First-principles data

CsKTe (F-43m)
functional: AFQMC
E<sub>coh</sub>: 2.487 eV/atom

K<sub>2</sub>NaLiSSe (Pmm2)
functional: AFQMC
E<sub>coh</sub>: 3.015 eV/atom